{"formula": "BaMnP2S8(11-20) surface", "sg": "P-3", "case": "d_slab = 8.7 Å", "xc": "DFT-HSE06", "remark": "doubtful: the gap is so narrow that the bands may be crossed or inverted", "calculated band gap [eV]": 0.1}
{"formula": "FeRh4AuGa2", "sg": "P4/mmm", "case": "neutral missing Au atom (VAu), 32-atom supercell", "xc": "r²SCAN-L", "density of states within about 0.4 eV of the Fermi level [states/eV per atom]": 0.738, "spin polarisation near the Fermi level [%]": -0.25, "net spin moment of the cell [μB]": 17.43, "largest spin moment on one atom [μB]": 3.111}
{"formula": "RbGa2F7", "sg": "Cmmm", "xc": "DFT-PBEsol", "formation energy [eV per atom]": -2.6}
{"formula": "Ag3As2O8", "sg": "P-1", "case": "neutral missing O atom (VO) (site 1 of 4), 26-atom supercell", "xc": "DFT-HSE06", "density of states within about 0.4 eV of the Fermi level [states/eV per atom]": 0.209}